Relaxed structures from a DFT study of one N2 molecule in amorphous GeSe2

They can include metastable forms, forms that only their symmetry keeps from distorting, and reference structures, such as a clean host or a free molecule. Many lattices were held, and may come from another functional. Learned potentials proposed many of the starting structures, and made any amorphous part.

A cell of the film with one added N2 (34 Ge, 2 N and 68 Se atoms), relaxed in r2SCAN+rVV10:
104
Lattice="14.4688 0.1733 -0.3084 0.1747 14.6776 0.3222 -0.3135 0.3205 15.156" pbc="T T T"
Ge 10.18 3.697 0.039
Ge 1.509 3.222 0.337
Se 0.75 5.49 0.491
Se 4.133 7.538 0.569
Se 11.573 8.99 0.573
Ge 2.454 9.201 0.633
Se 6.375 12.454 0.555
Se 12.205 4.721 0.797
Ge 14.389 0.898 0.875
Ge 4.82 14.349 0.91
Ge 6.849 2.868 1.176
Se 8.225 9.918 1.592
Se 0.319 13.016 1.642
Se 10.331 13.094 1.568
Se 12.254 1.463 1.808
Se 9.116 2.791 1.942
Se 6.112 5.053 1.886
Se 5.673 1.123 2.212
Se 1.569 1.972 2.364
Ge 10.191 8.709 2.495
Se 1.401 9.501 2.74
Ge 5.66 11.961 2.742
Ge 11.602 5.527 2.934
Se 9.444 6.525 2.893
Se 3.745 13.293 2.87
Se 5.27 9.618 3.046
Ge 9.151 11.691 3.061
Se 13.357 7.097 3.191
Ge 11.623 14.22 3.224
Ge 6.13 4.524 4.202
Ge 3.228 9.665 4.234
Se 10.54 10.179 4.314
Se 7.378 12.564 4.333
Se 9.934 0.283 4.572
Se 13.164 13.049 4.588
Se 11.563 3.931 4.698
Se 7.29 2.532 4.781
Se 3.937 3.959 4.98
Ge 13.334 7.555 5.534
Se 2.622 11.603 5.47
Se 7.013 6.322 5.58
Se 14.316 9.711 5.551
Se 3.488 7.804 5.655
Ge 5.253 2.273 5.998
Se 4.622 14.738 6.235
Ge 11.69 13.868 6.294
Ge 10.624 5.311 6.411
Se 11.144 7.603 6.423
N 7.286 9.447 6.357
N 8.26 9.317 6.882
Ge 1.57 8.303 6.968
Se 8.324 5.16 7.09
Se 10.573 11.916 7.151
Se 0.389 6.262 7.306
Se 12.569 0.662 7.424
Ge 3.094 11.394 7.79
Ge 3.21 0.244 7.943
Se 2.085 2.343 7.937
Ge 10.46 1.864 7.995
Se 5.468 11.601 7.981
Se 5.962 2.812 8.185
Se 11.782 4.145 8.209
Se 1.698 13.25 8.339
Se 2.224 9.484 8.928
Ge 3.867 3.488 9.046
Se 3.766 5.867 8.971
Se 12.8 9.365 9.013
Ge 9.783 12.407 9.336
Se 8.108 14.096 9.607
Se 8.836 10.324 9.94
Ge 6 12.944 9.867
Se 9.814 7.002 10.168
Se 10.977 1.354 10.363
Ge 11.118 5.051 10.449
Se 4.47 14.66 10.377
Se 11.689 12.991 10.639
Ge 11.923 7.957 10.706
Ge 12.831 10.933 10.789
Se 7.769 3.632 10.852
Se 13.14 5.995 11.246
Ge 3.752 5.56 11.347
Se 3.704 3.19 11.394
Ge 10.001 3.117 11.512
Se 0.559 11.539 11.557
Se 5.802 11.818 11.945
Ge 7.986 10.964 12.059
Se 2.064 6.928 12.264
Se 11.868 9.539 12.466
Se 5.601 6.406 12.617
Ge 7.16 4.65 12.908
Se 7.935 8.958 13.326
Se 9.401 12.267 13.513
Se 10.467 2.298 13.678
Ge 0.535 11.293 13.902
Se 3.191 0.63 13.959
Se 6.466 2.702 14.024
Se 8.899 5.825 14.025
Se -0.266 2.142 14.241
Ge 2.493 6.252 14.543
Se 0.173 9.004 14.544
Se 13.321 12.928 14.532
Se 3.327 4.016 14.57
Ge 9.333 10.255 14.714
Se 2.723 11.584 14.734

A cell of the film with one added N2 (34 Ge, 2 N and 68 Se atoms), relaxed in r2SCAN+rVV10:
104
Lattice="14.4688 0.1733 -0.3084 0.1747 14.6776 0.3222 -0.3135 0.3205 15.156" pbc="T T T"
Ge 10.238 3.648 0.087
Ge 1.559 3.242 0.395
Se 0.816 5.514 0.547
Se 4.213 7.545 0.564
Se 11.675 9.053 0.636
Ge 2.54 9.21 0.633
Se 6.412 12.486 0.579
Ge 14.424 0.911 0.903
Se 12.256 4.692 0.851
Ge 4.85 14.368 0.979
Ge 6.889 2.876 1.27
Se 8.29 9.943 1.564
Se 0.318 13.017 1.604
Se 10.406 13.076 1.59
Se 12.308 1.47 1.883
Se 9.165 2.782 2.005
Se 6.134 5.055 1.978
Se 5.707 1.129 2.296
Se 1.608 1.968 2.406
Ge 10.233 8.719 2.507
Se 1.474 9.499 2.731
Se 9.459 6.533 2.846
Ge 5.705 11.956 2.76
Se 3.777 13.268 2.907
Ge 11.61 5.526 2.966
Se 5.364 9.602 3.071
Ge 9.19 11.695 3.075
Se 13.36 7.102 3.222
Ge 11.689 14.2 3.253
Ge 3.3 9.615 4.222
Ge 6.211 4.576 4.309
Se 7.42 12.574 4.343
Se 10.491 10.147 4.376
Se 9.994 0.23 4.612
Se 13.246 13.028 4.6
Se 11.563 3.942 4.746
Se 7.405 2.588 4.844
Se 4.042 3.96 5.128
Se 2.697 11.535 5.479
Ge 13.359 7.549 5.567
Se 3.519 7.717 5.602
Se 14.379 9.688 5.574
Se 7.112 6.404 5.664
Ge 5.385 2.248 6.068
Ge 11.778 13.832 6.317
Se 4.785 14.701 6.25
Ge 10.654 5.303 6.489
Se 11.168 7.597 6.467
Ge 1.633 8.245 6.951
Se 8.361 5.201 7.192
Se 10.708 11.856 7.173
Se 0.422 6.223 7.306
Se 12.624 0.635 7.461
Ge 3.239 11.3 7.774
Se 5.621 11.486 7.899
Ge 10.502 1.843 7.99
Se 2.226 2.242 7.973
Se 6.082 2.722 8.274
Se 11.838 4.114 8.262
Se 1.858 13.161 8.348
Ge 3.547 14.83 8.286
Se 2.353 9.394 8.909
Se 3.852 5.783 9.002
Se 12.928 9.243 9.049
Ge 3.978 3.406 9.108
Ge 9.944 12.33 9.365
Se 8.243 13.979 9.686
Ge 6.146 12.789 9.822
Se 9.002 10.228 9.905
Se 9.902 6.94 10.249
Se 10.908 1.264 10.369
Se 4.641 14.512 10.38
Ge 11.18 4.97 10.521
Se 11.873 12.918 10.634
Ge 12.024 7.874 10.764
Ge 12.978 10.841 10.794
Se 7.796 3.614 10.931
N 1.111 0.414 11.089
N 0.07 0.806 11.078
Se 13.208 5.895 11.331
Ge 3.82 5.509 11.384
Se 3.777 3.136 11.458
Se 0.719 11.416 11.533
Ge 10.021 3.045 11.559
Se 5.893 11.599 11.861
Ge 8.105 10.843 12.02
Se 2.119 6.881 12.277
Se 11.98 9.495 12.49
Se 5.652 6.388 12.662
Ge 7.208 4.635 12.986
Se 8.1 8.881 13.351
Se 9.459 12.235 13.453
Se 10.514 2.237 13.727
Ge 0.64 11.292 13.885
Se 3.212 0.653 14.034
Se 6.506 2.7 14.117
Se 8.974 5.784 14.078
Se -0.245 2.197 14.294
Se 13.422 12.982 14.419
Se 3.377 4.015 14.623
Ge 2.551 6.253 14.57
Se 0.254 9.016 14.559
Ge 9.441 10.262 14.718
Se 2.813 11.597 14.748

A cell of the film with one added N2 (34 Ge, 2 N and 68 Se atoms), relaxed in r2SCAN+rVV10:
104
Lattice="14.4688 0.1733 -0.3084 0.1747 14.6776 0.3222 -0.3135 0.3205 15.156" pbc="T T T"
Ge 10.107 3.679 0.088
Ge 1.372 3.296 0.336
Se 0.626 5.574 0.43
Se 4.064 7.573 0.512
Se 6.289 12.524 0.545
Se 11.524 8.941 0.593
Ge 2.392 9.234 0.578
Ge 14.268 0.954 0.864
Se 12.14 4.677 0.868
Ge 4.74 14.418 0.963
Ge 6.74 2.979 1.304
Se 8.152 9.892 1.535
Se 10.281 13.041 1.549
Se 0.251 13.073 1.602
Se 12.132 1.458 1.838
Se 9.02 2.855 2.018
Se 5.958 5.132 2.049
Se 5.584 1.185 2.288
Se 1.404 2.064 2.372
Ge 10.097 8.664 2.484
Se 1.313 9.513 2.673
Ge 5.583 11.98 2.723
Se 9.325 6.483 2.854
Se 3.675 13.316 2.894
Ge 11.483 5.497 2.984
Se 5.204 9.63 3.023
Ge 9.068 11.655 3.03
Se 13.224 7.083 3.222
Ge 11.552 14.177 3.215
Ge 3.136 9.639 4.168
Se 10.382 10.116 4.327
Se 7.311 12.553 4.306
Ge 6.085 4.626 4.371
Se 13.154 13.049 4.546
Se 11.448 3.921 4.769
Se 7.277 2.621 4.854
Se 10.04 14.866 4.915
Se 3.922 4.009 5.202
Se 2.507 11.551 5.422
Se 14.231 9.693 5.538
Ge 13.218 7.551 5.56
Se 3.368 7.743 5.553
Se 7.014 6.431 5.731
Ge 5.262 2.263 6.081
Se 4.61 14.738 6.208
Ge 11.685 13.816 6.276
Ge 10.542 5.284 6.513
Se 11.031 7.584 6.469
Ge 1.49 8.259 6.919
Se 10.74 11.768 7.105
Se 8.255 5.185 7.233
Se 0.291 6.237 7.298
Se 12.516 0.613 7.442
Ge 3.054 11.314 7.716
Se 5.434 11.473 7.803
Ge 10.41 1.809 8.049
Se 2.074 2.249 8.025
Ge 3.381 14.838 8.249
Se 5.965 2.674 8.297
Se 11.733 4.095 8.274
Se 1.681 13.182 8.288
Se 2.198 9.413 8.874
Se 3.75 5.77 8.96
Se 12.843 9.264 9.038
Ge 3.867 3.396 9.114
Ge 9.79 12.262 9.215
Se 8.077 13.923 9.271
Ge 6.006 12.769 9.709
Se 8.881 10.166 9.822
Se 9.819 6.942 10.232
Se 4.493 14.466 10.327
Se 10.905 1.288 10.42
Ge 11.092 4.976 10.533
Se 11.611 12.916 10.597
Ge 11.943 7.881 10.741
Ge 12.809 10.886 10.766
Se 7.72 3.647 10.93
Ge 3.728 5.532 11.344
Se 13.13 5.907 11.31
Se 3.688 3.161 11.466
Se 0.511 11.576 11.513
Ge 9.939 3.053 11.577
Se 5.836 11.595 11.766
Ge 8.034 10.804 11.951
Se 2.021 6.914 12.21
Se 11.851 9.504 12.459
Se 5.561 6.46 12.582
N 7.889 14.927 12.593
N 6.835 14.706 12.877
Ge 7.12 4.72 12.962
Se 7.935 8.849 13.285
Se 9.41 12.139 13.429
Se 10.352 2.239 13.758
Se 14.068 2.387 13.928
Ge 0.487 11.341 13.858
Se 3.059 0.721 14.054
Se 6.341 2.85 14.149
Se 8.905 5.836 14.059
Ge 2.399 6.29 14.512
Se 0.125 9.044 14.473
Se 13.262 12.965 14.493
Se 3.214 4.052 14.612
Ge 9.298 10.172 14.688
Se 2.666 11.633 14.712

A cell of the film with one added N2 (34 Ge, 2 N and 68 Se atoms), relaxed in r2SCAN+rVV10:
104
Lattice="14.2692 0.4928 0.2556 0.4714 14.204 0.0246 0.2429 0.0458 15.202" pbc="T T T"
Se 12.255 1.989 0.246
Ge 5.2 4.434 0.276
Se 3.024 5.327 0.401
Se 10.68 5.384 0.415
Se 6.803 6.149 0.398
Ge 3.172 9.067 0.847
Se 5.434 10.145 0.754
Se 1.708 11.302 0.874
Se 9.364 11.558 0.901
Ge 3.502 13.129 0.952
Se 1.534 0.776 1.501
Se 12.201 9.258 1.675
Ge 10.583 13.467 1.68
Ge 7.949 2.537 1.831
Se 8.858 7.973 2.214
Se 5.551 2.989 2.256
Ge 10.104 9.968 2.475
Se 0.527 6.474 2.638
Se 8.222 0.384 2.715
Ge 4.952 10.669 2.958
Se 12.569 13.33 3.03
Se 8.802 4.29 3.202
Se 4.337 12.952 3.206
Se 3.234 9.11 3.379
Se 5.32 6.814 3.502
Ge 13.1 8.409 3.697
Ge 6.514 4.714 3.884
Ge 7.26 8.177 3.942
Se 3.084 4.541 4.302
Se 6.803 10.433 4.452
Ge 0.94 5.377 4.716
Se 10.011 10.884 4.653
Ge 12.22 11.666 4.723
Se 14.108 10.26 4.768
Se 11.075 1.423 5.096
Se 11.415 7.465 5.087
Se 0.957 13.633 5.348
Se 13.511 4.305 5.508
Se 6.221 3.466 5.896
Se 8.201 7.172 5.914
Se 4.33 11.975 6.426
Se 10.259 3.155 6.495
Ge 3.923 3.911 6.46
Se 4.542 8.16 6.545
Ge 12.813 6.302 6.629
Se 0.682 6.86 6.552
Ge 13.109 14.534 6.616
Se 2.404 2.132 6.755
Se 12.109 12.397 6.983
Ge 2.121 12.47 7.092
Ge 6.751 8.258 7.426
Se 5.511 0.681 7.532
Se 1.465 10.252 7.632
Ge 3.847 10.054 7.765
Se 7.333 10.531 7.911
Se 9.478 14.043 8.247
Se 4.001 5.323 8.372
Ge 10.304 1.827 8.465
Ge 3.408 1.008 8.574
Se 11.535 6.086 8.608
Se 12.617 1.318 8.727
Ge 12.703 9.996 8.763
Se 0.466 3.824 8.999
Se 2.256 13.593 9.191
Ge 7.08 0.659 9.308
Se 6.97 7.388 9.617
Se 10.421 9.881 9.716
Ge 2.622 4.176 9.952
Ge 6.608 9.732 10.048
Se 7.355 2.882 10.138
Se 4.267 10.182 10.091
Ge 13.268 5.884 10.267
Se 13.383 11.84 10.324
Se 9.692 2.946 10.451
Se 14.117 8.133 10.516
Se 3.659 2.144 10.639
Se 6.376 13.217 10.557
Ge 11.322 11.324 11.285
Se 2.676 5.604 11.835
Se 10.081 13.229 12.042
Se 12.359 4.65 12.059
Se 7.642 10.132 12.158
Se 8.867 5.765 12.297
Ge 7.828 12.522 12.307
Se 1.675 9.538 12.464
N 5.442 7.252 12.672
Se 10.148 7.738 12.776
Ge 13.823 9.024 12.764
Se 0.958 13.516 12.991
Se 4.319 11.474 13.072
N 4.95 8.072 13.243
Se 11.865 10.191 13.385
Se 0.881 2.96 13.463
Se 5.175 3.013 13.649
Ge 2.98 4.025 13.626
Ge 11.877 6.35 13.657
Ge 2.065 11.531 13.7
Ge 4.738 13.791 13.769
Se 13.947 7.275 14.343
Se 7.156 13.425 14.353
Ge 8.834 5.028 14.543
Ge 0.539 0.942 14.726
Se 8.488 2.67 14.68
Se 11.718 14.358 14.846

A cell of the film with one added N2 (34 Ge, 2 N and 68 Se atoms), relaxed in r2SCAN+rVV10:
104
Lattice="14.2692 0.4928 0.2556 0.4714 14.204 0.0246 0.2429 0.0458 15.202" pbc="T T T"
Ge 5.113 4.392 0.302
Se 6.656 6.166 0.29
Se 2.906 5.21 0.424
Se 10.578 5.368 0.406
Ge 3.306 9.053 0.821
Se 5.535 10.192 0.782
Se 1.759 11.221 0.863
Se 9.341 11.542 0.923
Ge 3.512 13.083 0.9
Se 1.48 0.688 1.39
N 13.638 4.533 1.549
Se 12.207 9.22 1.709
Ge 10.552 13.471 1.666
Ge 7.92 2.549 1.833
Se 8.838 7.981 2.245
Se 5.532 3.01 2.306
N 13.777 3.753 2.332
Ge 10.113 9.96 2.492
Se 8.185 0.385 2.693
Se 0.669 6.677 2.784
Ge 4.999 10.721 2.971
Se 12.546 13.387 3.002
Se 8.794 4.315 3.171
Se 4.336 12.995 3.165
Se 3.293 9.135 3.359
Se 5.317 6.855 3.526
Ge 13.14 8.513 3.771
Ge 6.519 4.748 3.905
Ge 7.254 8.215 3.977
Se 3.089 4.569 4.333
Se 6.817 10.475 4.5
Se 14.154 10.411 4.724
Se 10.032 10.906 4.659
Ge 12.219 11.75 4.724
Ge 0.988 5.477 4.816
Se 11.081 1.492 5.094
Se 11.47 7.586 5.194
Se 0.942 13.702 5.357
Se 13.542 4.404 5.555
Se 6.252 3.476 5.911
Se 8.194 7.206 5.948
Se 4.288 12.003 6.378
Se 10.245 3.2 6.506
Ge 3.959 3.923 6.473
Se 4.514 8.199 6.543
Ge 13.095 14.589 6.625
Ge 12.846 6.368 6.711
Se 0.714 6.918 6.683
Se 2.428 2.157 6.757
Se 12.104 12.453 6.989
Ge 2.099 12.518 7.091
Se 5.521 0.64 7.519
Ge 6.714 8.27 7.454
Se 1.442 10.305 7.635
Ge 3.828 10.101 7.756
Se 7.305 10.536 7.953
Se 9.471 14.063 8.237
Se 4.027 5.359 8.367
Ge 10.278 1.855 8.468
Ge 3.431 1.017 8.562
Se 12.596 1.365 8.74
Se 11.546 6.046 8.656
Ge 12.704 9.94 8.777
Se 0.518 3.805 9.076
Se 2.256 13.631 9.194
Ge 7.067 0.65 9.311
Se 6.885 7.394 9.651
Se 10.418 9.82 9.71
Ge 2.695 4.203 9.976
Ge 6.548 9.738 10.076
Se 4.216 10.245 10.09
Se 7.307 2.859 10.183
Ge 13.276 5.848 10.309
Se 13.377 11.791 10.329
Se 9.653 2.963 10.454
Se 14.112 8.098 10.542
Se 6.373 13.184 10.546
Se 3.767 2.166 10.607
Ge 11.312 11.269 11.278
Se 2.854 5.593 11.888
Se 10.065 13.182 11.986
Se 12.305 4.61 12.068
Se 7.595 10.092 12.185
Se 8.814 5.766 12.272
Ge 7.818 12.483 12.299
Se 1.677 9.426 12.491
Se 10.115 7.72 12.768
Ge 13.799 8.971 12.791
Se 0.914 13.355 12.925
Se 4.348 11.335 13.09
Se 0.88 2.852 13.31
Se 11.847 10.158 13.393
Ge 2.949 3.93 13.623
Se 5.115 2.877 13.748
Ge 11.821 6.312 13.661
Ge 2.081 11.43 13.687
Ge 4.742 13.691 13.71
Se 13.905 7.206 14.348
Se 7.157 13.418 14.331
Ge 8.736 5.033 14.519
Ge 0.509 0.844 14.596
Se 8.425 2.669 14.679
Se 11.648 14.265 14.776
Se 12.45 1.958 15.238

A cell of the film with one added N2 (34 Ge, 2 N and 68 Se atoms), relaxed in r2SCAN+rVV10:
104
Lattice="14.2692 0.4928 0.2556 0.4714 14.204 0.0246 0.2429 0.0458 15.202" pbc="T T T"
Ge 5.19 4.445 0.244
Se 12.296 1.986 0.272
Se 6.742 6.202 0.269
Se 3.02 5.336 0.416
Se 10.653 5.418 0.373
Se 5.431 10.134 0.749
Ge 3.163 9.071 0.799
Se 1.69 11.313 0.864
Se 9.382 11.516 0.883
Ge 3.502 13.118 0.953
Se 1.593 0.818 1.489
Ge 10.624 13.441 1.58
Ge 7.985 2.576 1.706
Se 12.223 9.201 1.659
Se 5.589 2.98 2.195
Se 8.841 7.939 2.19
Ge 10.123 9.909 2.446
Se 8.216 0.386 2.476
Se 0.535 6.45 2.649
Ge 4.929 10.625 2.956
Se 12.551 13.337 3.017
Se 8.824 4.29 3.14
Se 4.317 12.911 3.207
Se 3.21 9.056 3.331
Se 5.337 6.745 3.502
Ge 13.111 8.392 3.704
Ge 6.536 4.656 3.858
Ge 7.26 8.124 3.939
Se 3.089 4.471 4.304
Se 6.777 10.365 4.452
Se 10.029 10.78 4.633
Ge 0.959 5.35 4.724
Ge 12.197 11.658 4.703
Se 14.102 10.269 4.755
Se 11.024 1.431 5.109
Se 11.429 7.452 5.101
N 7.297 13.313 5.354
Se 0.914 13.645 5.36
Se 13.521 4.291 5.522
N 8.391 13.47 5.497
Se 6.241 3.377 5.853
Se 8.185 7.158 5.941
Se 10.187 3.141 6.521
Ge 3.953 3.839 6.456
Se 0.709 6.854 6.543
Se 4.492 8.175 6.544
Se 4.318 12.024 6.456
Ge 12.836 6.295 6.633
Ge 13.062 14.542 6.621
Se 2.405 2.095 6.787
Se 12.042 12.405 6.961
Ge 2.096 12.494 7.104
Ge 6.702 8.251 7.425
Se 1.442 10.272 7.621
Se 5.503 0.762 7.674
Ge 3.825 10.081 7.761
Se 7.303 10.516 7.924
Se 4.121 5.238 8.37
Ge 10.295 1.861 8.525
Se 9.505 14.051 8.475
Se 11.559 6.077 8.611
Ge 3.368 1.019 8.656
Se 12.613 1.349 8.723
Ge 12.669 10.048 8.753
Se 0.524 3.882 9.026
Se 2.214 13.589 9.223
Ge 7.076 0.693 9.452
Se 6.907 7.377 9.623
Se 10.391 9.929 9.731
Ge 2.682 4.221 9.987
Ge 6.562 9.719 10.061
Se 4.23 10.199 10.091
Se 7.367 2.931 10.239
Ge 13.292 5.921 10.269
Se 13.355 11.888 10.315
Se 9.709 3.034 10.492
Se 14.113 8.174 10.504
Se 6.362 13.205 10.625
Se 3.582 2.144 10.726
Ge 11.318 11.346 11.308
Se 2.85 5.674 11.851
Se 12.354 4.684 12.045
Se 8.88 5.88 12.232
Se 7.579 10.072 12.189
Se 10.048 13.187 12.171
Se 1.676 9.572 12.438
Ge 7.794 12.463 12.372
Se 10.193 7.821 12.764
Ge 13.841 9.039 12.759
Se 1.046 13.581 12.968
Se 4.323 11.431 13.09
Se 11.902 10.222 13.402
Se 0.859 3.027 13.481
Ge 2.975 4.055 13.629
Ge 11.889 6.389 13.639
Se 5.135 2.979 13.663
Ge 2.065 11.55 13.695
Ge 4.742 13.76 13.773
Se 13.982 7.272 14.314
Se 7.142 13.394 14.407
Ge 8.818 5.101 14.46
Se 8.495 2.74 14.559
Ge 0.583 0.983 14.724
Se 11.787 14.373 14.771

A cell of the film with one added N2 (34 Ge, 2 N and 68 Se atoms), relaxed in r2SCAN+rVV10:
104
Lattice="14.2692 0.4928 0.2556 0.4714 14.204 0.0246 0.2429 0.0458 15.202" pbc="T T T"
Ge 5.104 4.326 0.249
Se 6.588 6.153 0.207
Se 11.957 2.004 0.27
Se 2.915 5.181 0.439
Se 10.638 5.506 0.411
Se 5.323 10.435 0.801
Ge 3.106 8.928 0.906
Se 9.247 11.49 0.905
Se 1.405 10.758 0.999
Ge 2.918 13.12 1.29
Se 12.137 9.205 1.643
Ge 10.419 13.432 1.66
Se 1.081 0.87 1.776
Ge 7.927 2.569 1.782
Se 8.719 7.975 2.161
Se 5.539 2.987 2.262
Ge 10.048 9.912 2.458
Se 0.54 6.481 2.59
Se 8.103 0.406 2.691
Se 12.462 13.286 2.927
Se 8.791 4.336 3.111
Ge 4.791 10.798 3.091
Se 3.269 9.024 3.431
Se 5.252 6.849 3.515
Se 3.94 12.956 3.495
Ge 13.1 8.407 3.655
Ge 6.511 4.747 3.86
Ge 7.171 8.233 3.915
Se 3.11 4.501 4.282
Se 6.734 10.504 4.431
Ge 0.976 5.376 4.667
Se 14.106 10.291 4.676
Se 9.994 10.796 4.65
Ge 12.175 11.654 4.661
Se 11.118 1.452 4.929
Se 11.45 7.466 5.082
Se 0.997 13.545 5.294
Se 13.546 4.315 5.473
Se 8.205 7.223 5.837
Se 6.231 3.472 5.873
Se 10.338 3.231 6.295
Ge 3.933 3.887 6.463
Se 0.739 6.874 6.493
Ge 13.112 14.521 6.472
Ge 12.873 6.31 6.607
Se 4.584 8.172 6.642
Se 4.434 11.986 6.641
Se 2.352 2.157 6.764
Se 12.077 12.416 6.9
Ge 2.149 12.443 7.102
Ge 6.819 8.259 7.433
Se 5.429 0.769 7.49
Se 1.536 10.194 7.577
Ge 3.893 10.043 7.897
Se 7.399 10.53 7.939
Se 9.418 14.18 7.995
Ge 10.294 1.917 8.274
Se 4.049 5.285 8.393
Se 12.598 1.356 8.546
Ge 3.337 1.008 8.582
Se 11.619 6.139 8.604
Ge 12.854 9.895 8.689
Se 0.492 3.867 9.032
Ge 7.07 0.712 9.193
Se 2.175 13.596 9.19
Se 7.106 7.356 9.607
Se 10.578 9.783 9.652
Ge 2.655 4.172 9.989
Se 7.334 2.928 10.053
Ge 6.714 9.683 10.067
Se 4.371 10.08 10.222
Se 13.558 11.789 10.179
Se 9.676 3.035 10.268
Ge 13.345 5.98 10.28
Se 6.475 13.192 10.431
Se 14.265 8.203 10.515
Se 3.647 2.114 10.65
Ge 11.49 11.31 11.132
N 13.104 1.535 11.541
Se 10.257 13.263 11.643
Se 2.743 5.527 11.929
N 12.107 1.432 12.027
Se 12.363 4.811 12.069
Ge 8.038 12.53 12.089
Se 7.724 10.159 12.166
Se 8.903 5.936 12.291
Se 1.838 9.655 12.497
Se 10.203 7.9 12.798
Ge 13.981 9.125 12.772
Se 4.223 12.153 13.11
Se 11.997 10.309 13.309
Se 0.728 2.856 13.536
Se 5.006 2.787 13.727
Ge 2.851 3.871 13.679
Ge 11.902 6.494 13.68
Se 14.836 13.735 13.68
Ge 2.1 11.534 13.979
Se 7.641 13.575 14.121
Se 14.01 7.365 14.352
Ge 8.792 5.137 14.519
Se 8.462 2.77 14.626
Se 11.432 14.383 14.823
Ge 14.518 1.397 15.149
Ge 5.41 12.909 15.109

A cell of the film with one added N2 (34 Ge, 2 N and 68 Se atoms), relaxed in r2SCAN+rVV10:
104
Lattice="14.2692 0.4928 0.2556 0.4714 14.204 0.0246 0.2429 0.0458 15.202" pbc="T T T"
Se 12.278 1.901 0.227
Ge 5.242 4.358 0.252
Se 3.062 5.242 0.376
Se 10.728 5.305 0.4
Se 6.852 6.067 0.399
Se 5.491 10.057 0.725
Ge 3.229 8.976 0.798
Se 1.752 11.201 0.852
Se 9.389 11.469 0.888
Ge 3.525 13.045 0.944
Se 1.546 0.677 1.502
Se 12.229 9.177 1.655
Ge 10.61 13.377 1.666
Ge 7.989 2.453 1.814
Se 5.59 2.907 2.233
Se 8.901 7.88 2.22
Ge 10.134 9.884 2.465
Se 0.552 6.386 2.612
Se 8.251 0.297 2.698
Ge 4.995 10.573 2.927
Se 12.597 13.251 3.015
Se 8.844 4.197 3.194
Se 4.37 12.851 3.189
Se 3.277 9.007 3.332
Se 5.36 6.725 3.49
Ge 13.128 8.325 3.675
Ge 6.553 4.622 3.868
Ge 7.296 8.088 3.942
Se 3.117 4.455 4.28
Se 6.833 10.345 4.438
Se 10.042 10.805 4.641
Ge 0.971 5.296 4.692
Se 14.137 10.176 4.743
Ge 12.25 11.588 4.709
Se 11.097 1.344 5.085
Se 11.444 7.381 5.067
Se 0.981 13.556 5.325
Se 13.541 4.227 5.49
Se 6.255 3.368 5.875
Se 8.229 7.09 5.923
Ge 3.958 3.814 6.437
Se 4.351 11.894 6.402
Se 10.276 3.067 6.49
Se 0.717 6.783 6.524
Se 4.564 8.08 6.535
Ge 12.847 6.226 6.609
Ge 13.136 14.456 6.598
Se 2.436 2.038 6.734
Se 12.155 12.312 6.97
Ge 2.14 12.388 7.067
Ge 6.768 8.176 7.426
Se 5.543 0.587 7.512
Se 1.485 10.171 7.606
Ge 3.867 9.979 7.746
Se 7.36 10.447 7.905
Se 9.513 13.947 8.24
Se 4.042 5.22 8.353
Ge 10.334 1.735 8.456
Ge 3.439 0.911 8.552
Se 11.571 6.013 8.591
Se 12.648 1.235 8.713
Ge 12.73 9.883 8.761
Se 0.499 3.748 8.966
Se 2.279 13.504 9.169
Ge 7.11 0.568 9.289
Se 6.974 7.312 9.624
Se 10.446 9.786 9.71
Ge 2.653 4.078 9.928
Ge 6.625 9.66 10.042
Se 7.383 2.794 10.114
Se 4.284 10.119 10.073
Ge 13.306 5.804 10.247
Se 13.409 11.747 10.302
Se 9.72 2.853 10.441
Se 14.152 8.057 10.501
Se 6.402 13.139 10.548
Se 3.682 2.045 10.62
Ge 11.348 11.241 11.267
Se 2.698 5.505 11.811
Se 12.403 4.572 12.042
Se 10.108 13.145 12.03
Se 7.668 10.053 12.149
Se 8.909 5.677 12.286
Ge 7.854 12.443 12.298
Se 1.711 9.464 12.44
Ge 13.856 8.956 12.748
N 5.47 7.039 12.778
Se 10.183 7.652 12.761
N 5.01 8.016 13.05
Se 0.98 13.432 12.981
Se 4.353 11.413 13.057
Se 11.895 10.115 13.369
Se 0.915 2.872 13.456
Se 5.22 2.932 13.63
Ge 3.019 3.933 13.605
Ge 11.92 6.273 13.64
Ge 2.098 11.453 13.68
Ge 4.769 13.722 13.772
Se 13.988 7.205 14.323
Se 7.192 13.357 14.342
Ge 8.879 4.949 14.535
Ge 0.565 0.854 14.718
Se 8.534 2.591 14.665
Se 11.747 14.264 14.831
